Calculated properties

We ran DFT-r2SCAN on Mo2ZrN (Cmmm, no. 65) (in the unit cell of Hf2ZrN) and found that its density of states within about 0.2 eV of the Fermi energy is 0.959 states/eV per atom and its average Fermi velocity is 2.889 10⁵ m/s.